DFT results

Compound, Symmetry, Case, Method, Remark, Result
a-In–Ga–Zn–O with cation ratio In:Ga:Zn = 2:3:1, -, "In atom (bonded to 5 O and 1 H; to 6 O without the defect; 2.19 Å from the defect) at an O vacancy holding one H (charge +1; as H on metal; the missing O was bonded to 1 In and 2 Ga; nearest metals Ga at 1.8 Å, In at 2.2 Å, Ga at 2.9 Å, Ga at 3.4 Å and Ga at 3.6 Å)", LAK on r²SCAN geometries, "such values missed their lab check, which had only other elements; a learned potential made the glass; includes a lasting rearrangement of the glass; the sign means little, as η is near 1", quadrupole coupling constant C_Q of ¹¹⁵In -155 MHz
a-In–Ga–Zn–O with cation ratio In:Ga:Zn = 1:2:1, -, "Zn atom (bonded to 5 O at 1.90 to 2.49 Å), quenched sample no. 1, free of defects", r²SCAN with semicore states, such values missed their lab check; a learned potential made the glass, C_Q (e²qQ/h) of ⁶⁷Zn -29.6 MHz
SiGe (F-43m) with Tl on 3.12% of the Ge sites (7.3×10²⁰ cm⁻³), -, "ordered alloy, periodic array of neutral dopants, at the undoped r2SCAN lattice, no spin-orbit coupling", r2SCAN meta-GGA, not checked against measurements, doping-induced shift of the lowest sublevel of the split valence band edge -0.767 eV; VBM spectral weight (lowest split component) 11 %; doping-induced shift of the second-lowest sublevel of the split valence band edge 0.191 eV; second-lowest-sublevel spectral weight of the split valence band edge Ev 87 %
a-InGaZnO4, -, "Ga atom (neighbours O at 1.83, 1.83, 1.97 and 2.23 Å; H at 1.70 Å; nearest metal In at 2.94 Å; 1.7 Å from the defect) at an O vacancy holding one H (charge +1; as H on metal; the missing O was bonded to 2 In and 1 Ga; nearest metals Ga at 1.9 Å, In at 2.1 Å, In at 2.7 Å, In at 3.5 Å and In at 3.6 Å)", r2SCAN meta-GGA, "not checked against measurements; a learned potential made the glass; without the cell's charged background, about 0.2 eV higher per unit of positive charge; with the core hole its sign may differ", Ga 1s BE shift (initial state only) vs. mean Ga BE of the defect-free film 0.32 eV; initial-state Ga 1s core-level binding energy shift relative to the same atom in the defect-free structure 0.49 eV
θ-Al2O3, No. 12, "H–Mg defect pair (H_i–Mg_Al), lowest formation energy configuration for each q", DD-r²SCAN, not checked against measurements, lowest eigenvalue of the elastic dipole tensor in charge state 0 (positive for lattice expansion) 3.1 eV; second-largest principal component of the elastic dipole tensor for charge state 0 (positive if the defect expands the lattice) 10.3 eV; maximum eigenvalue of the elastic dipole tensor Pij for q = 0 (positive = expansive) 12.3 eV
the reaction cyclo[C(CH2CH2)CH(O)CHCHCHCH]* → cyclo[C(CHCH2)CH(O)CHCHCHCH]* + H* on Ru(10-15), -, -, harmonic transition-state theory on optB88-vdW//rev-vdW-DF2, the same calculation in rev-vdW-DF2 missed its lab check on barriers, log10 kf(200 °C) in s⁻¹ 9.4; log10 kf(300 °C) in s⁻¹ 10.0; log10 kf(400 °C) in s⁻¹ 10.4; log10 of the backward rate constant in site⁻¹ s⁻¹ at 300 °C and unit coverages 3.5
amorphous Ga-Zn oxide (Ga:Zn = 1:5), -, "O atom (bonded to 1 Ga and 2 Zn; 3.62 Å from the defect) at an O vacancy holding two H (charge +2; as one H on metal and a hydroxyl; the missing O was bonded to 2 Ga and 1 Zn; nearest metals Ga at 1.4 Å, Zn at 1.9 Å, Ga at 2.3 Å, Zn at 3.6 Å and Zn at 3.6 Å)", LAK on r²SCAN geometries, such values missed their lab check; a learned potential made the glass; includes a lasting rearrangement of the glass, ¹⁷O quadrupole coupling C_Q (eQV_zz/h) 4.03 MHz
"In–P hydrolysis (cluster: InCl2(H2O)-PH2, model for: InP, reagent and solvent: water)", -, "model with 3 extra explicit waters, bond hydrolysis in pure water", r²SCAN-D4/SMD//B3LYP-D4, "this method missed its lab check; the metal has fewer neighbors than in many solids, so may react far more easily than its film; the metal may hold too few waters; ωB97M-V's barriers on metals are below measured ones", Gibbs free energy barrier at 25 °C (largest rise from the reactants or any preceding minimum) 62.1 kJ mol⁻¹; per-bond log10 TST rate (rate in s⁻¹) in water alone at T = 25 °C 1.9
bare Ag(111) surface, -, "etch step NF3(g) → F (on 3 Ag) + NF2 (near the surface, with no covalent bond to it) (NF3 breaking its N-F bond), cell area 1.15 nm²", rev-vdW-DF2//r²SCAN+rVV10, not checked against measurements; the path was followed in a higher electronic state, energy change from the separated reactants to the product -0.90 eV
amorphous Ir80O20 (a-Ir80O20), -, prepared by the melt-quenching technique, LDA on PBEsol geometries, "its elements have begun to separate, so it may depend on the cell's size; a learned potential made the glass", density of states at the Fermi level 0.95 states/(eV atom)
"C–Zr pair (neutral atoms, isolated)", -, for the lowest-energy unrestricted determinant found, scalar-relativistic Hartree-Fock, unlike r2SCAN's, Nα − Nβ at R = 0.5 Å 2; Nα − Nβ at R = 0.6 Å 2; Nα − Nβ at R = 1.1 Å 2; Nα − Nβ at R = 1.5 Å 2
β-Si3N4(0001) with 6.0 NH2 and 6.0 NH per nm², -, "reaction N-SiH(NMe2)2* + N2H4 → N-SiH(NMe2)(NHNH2)* + HNMe2 (co-reactant's ligand exchange; following N-H* + SiH(NMe2)3 → N-SiH(NMe2)2* + HNMe2; the grafted Si is bonded to one NH of the surface), 1.50 nm² cell", transition-state theory on HSE06-D3(BJ)//r²SCAN+rVV10, r2SCAN+rVV10 missed its lab check on barriers; a higher saddle may lie on the way, "log₁₀ of the rate of crossing the barrier from the gas, per free site, in s⁻¹, at p = 1 Torr and T = 100 °C -13.8; log₁₀ of the rate of crossing the barrier from the gas, per free site, in s⁻¹, at p = 1 Torr and T = 200 °C -10.6; log₁₀ of the rate of crossing the barrier from the gas, per free site, in s⁻¹, at p = 1 Torr and T = 300 °C -8.6; log₁₀ of the rate of crossing the barrier from the gas, per free site, in s⁻¹, at p = 1 Torr and T = 400 °C -7.1; log10 of the rate constant in s⁻¹ from the adsorbed state at 100 °C -8.6; log10 of the rate constant in s⁻¹ from the adsorbed state at 200 °C -4.3"
Si(001)-(2×1):H at an in-plane strain of −1.5%, -, "reaction H* + H* → H2(g) (recombinative desorption) at the two atoms of one dimer (Si-H and Si-H), surface supercell of 2.29 nm²", ωB97M-V//r²SCAN+rVV10, r2SCAN+rVV10 missed its lab check on barriers, activation energy 2.92 eV; ΔE‡_rev (adsorbed products) 0.65 eV
rutile SnO2, No. 136, "F-for-O substitution (FO), lowest formation energy configuration for each q", r2SCAN meta-GGA, not checked against measurements, "defect relaxation volume in charge state +1 at EF = E_VBM 0.6 Å3; relaxation volume in charge state +1 with the Fermi level at the conduction band minimum 9.2 Å3; dE_f/dε_∥ ((001) biaxial strain, tension positive, charge state +1, EF = E_VBM) 6 meV/%; formation energy strain slope, uniaxial tension ∥ [100], q = +1, EF − E_VBM = 0 1 meV/%"
gas-phase ion-pair process e⁻ + ReO(OH) → ReO⁺ + OH⁻ + e⁻, -, -, PBE0-D3(BJ)//ωB97X-D3(BJ), not checked against measurements; a ground state's spin is unsure, 0 K thermochemical threshold energy 11.76 eV
3C-SiC, No. 216, "I-for-C substitution (IC), charge +3, defect conc. 1E20 cm-3, w/o free-carrier scattering", r²SCAN + T-matrix and Boltzmann transport, this method missed its lab check on dopants that give free carriers; the defect's scattering is probably a little low, average phonon-defect scattering rate at 2 THz 1.9 ns⁻¹; average phonon-defect scattering rate at 3 THz 28 ns⁻¹; average phonon-defect scattering rate at 4 THz 740 ns⁻¹; average phonon-defect scattering rate at 6 THz 83 ns⁻¹; average phonon-defect scattering rate at 8 THz 130 ns⁻¹; average phonon-defect scattering rate at 12 THz 150 ns⁻¹
monoclinic P21/c phase of ZrO2 with 6.25 cat.% Si and an uncompensated O-vacancy site fraction of 1.56%, -, "0 GPa, Zr30Si2O63 quasirandom supercell, single configuration", r²SCAN+rVV10, -, mean net Bader charge of Si 2.63 e; mean net Bader charge of Zr 2.68 e; mean net Bader charge of O -1.36 e
adsorbed CH3 on the Al/Ir-terminated (110) surface of IrAl, -, A = 1.02 nm², RPBE//rev-vdW-DF2, not checked against measurements, average adsorption energy per adsorbate at a coverage of 1.0 nm⁻² (negative if bound) -1.58 eV; average adsorption energy per adsorbate at a coverage of 3.9 nm⁻² (negative if bound) -1.57 eV; average adsorption energy per adsorbate at a coverage of 5.9 nm⁻² (negative if bound) -1.54 eV; average adsorption energy per adsorbate at a coverage of 6.8 nm⁻² (negative if bound) -1.51 eV; average adsorption energy per adsorbate at a coverage of 7.8 nm⁻² (negative if bound) -1.47 eV; average adsorption energy per adsorbate at a coverage of 8.8 nm⁻² (negative if bound) -1.31 eV
SiF3CH3 adsorbed on Si-terminated TaSi2(10-12), -, -, r²SCAN+rVV10//rev-vdW-DF2, the same calculation in rev-vdW-DF2 missed its lab check, "adsorption energy E_ads (negative = bound) -0.34 eV; ΔE_form (ref. CH4(g), SiH4(g), HF(g), H2(g)) -4.46 eV"
monoclinic Ga2O3, -, "Cu-for-Ga substitution (CuGa), Ga sublattice position coordinated by 6 O atoms, mean separation 2.00 Å, total spin magnetization 3 μB (charge state +1), 2 μB (charge state 0)", DD-r²SCAN, "the carrier changes its orbital on the way; the host also self-traps holes; from an extrapolated curve; such barriers missed their lab check, and real ones can be far lower", "Eb,p (classical, CC diagram, q = 0 before capture) 0.00 eV"
(001)-oriented TiO2/SnO2 superlattice in the rutile structure, -, "5 and 1 cation planes in turn, stress-free, space group Cmcm", DD-PBE0 on r²SCAN+rVV10 geometries, not checked against measurements; the rutile cell can't hold a distortion that may lower it, calculated bandgap energy 3.23 eV
"V_O near the a-SiO2/a-InGaZnO4 interface, model 2", -, "d = 2.1 Å from interface 2 into a-InGaZnO4, first shell 1 Ga / 2 In / 1 Zn, EF = EV (a-InGaZnO4), μ ref. O2 molecule", r2SCAN meta-GGA, one site in one model; not checked against measurements, "formation energy, charge state 0 4.48 eV"
an isolated pair of neutral V and Bi atoms, -, "lowest electronic state found, spin-unrestricted", scalar-relativistic CCSD(T), "less sure, as one determinant describes the pair poorly; unlike r2SCAN's", Nα − Nβ at R = 1.4 Å 2
gaseous GaOCl, -, name: chlorooxogallium, ωB97M-V without VV10//ωB97X-D3(BJ), -, molecular dipole moment 3.65 D
CHCF on Ir(111), -, -, rev-vdW-DF2, this method missed its lab check on binding energies, harmonic free energy of adsorption at 10 Pa and 200 °C -2.41 eV; harmonic free energy of adsorption at 10 Pa and 300 °C -2.15 eV; harmonic free energy of adsorption at 10 Pa and 400 °C -1.88 eV
PtO2 on Pt(111), -, -, rev-vdW-DF2, -, shortest Pt-Pt bond length at the adsorbate/surface interface 2.61 angstrom; shortest O–Pt bond length between adsorbate and surface 1.98 angstrom; maximum Pt–O bond distance in the adsorbate 1.89 angstrom
Al(acac)(CH3) adsorbed on Al-terminated θ-CuAl2(001), -, acac: acetylacetonate, r²SCAN+rVV10//rev-vdW-DF2, the same calculation in rev-vdW-DF2 missed its lab check, "ΔE_form (ref. Al(s), CH4(g), H2O(g), H2(g)) 2.96 eV"
SiCl2 on W(110), -, -, optB88-vdW//rev-vdW-DF2, "the same calculation in rev-vdW-DF2 missed its lab check on binding energies; some starts fell apart, so it may be short-lived", harmonic free energy of adsorption at 10 Pa and 200 °C -1.64 eV; harmonic free energy of adsorption at 10 Pa and 300 °C -1.38 eV; harmonic free energy of adsorption at 10 Pa and 400 °C -1.12 eV
"Al–In pair (neutral atoms, isolated)", -, "lowest-energy state found, zero impact parameter, as a function of c.m. collision energy", scalar-relativistic PBE0, not checked against measurements, minimum interatomic separation R_min in a collision at 1000 eV 0.531 angstrom; minimum interatomic separation R_min in a collision at 3000 eV 0.3599 angstrom
wz-Al0.75Sc0.25N with a cation-site Y concentration of 8.33%, -, "(0001) film, equibiaxial strain -1%, one SQS realization (Al32Sc12Y4N48), single polarization domain", r2SCAN meta-GGA, not checked against measurements, "e33 2.05 C/m2; e31 -0.74 C/m2; e15 -0.37 C/m2; effective piezoelectric stress coefficient e31,f of a clamped film -1.81 C/m2"
"model SiOCH: methylated a-SiO2, 2.8 Si-CH3 nm⁻², 1.4 OH nm⁻²", -, "bis(acetylacetonato)dicarbonylruthenium adsorbed on a full inhibitor layer of bis(dimethylamino)dimethylsilane (bound by SiMe2(NMe2)2 + H* → SiC4H12N* + C2H7N; 0.7 per nm²), supercell area of 1.45 nm²", ωB97M-V//r²SCAN+rVV10, not checked against measurements; one patch of a glass that a learned potential made; the slab may have a lower form, "molecular adsorption energy, E(surface + molecule) − E(surface) − E(molecule) -0.89 eV"
ion-pair production in the gas phase (e + SnHF2 → SnHF⁺ + F⁻ + e), -, -, CCSD(T)//ωB97X-D3(BJ), not checked against measurements, 0 K thermochemical threshold energy 9.57 eV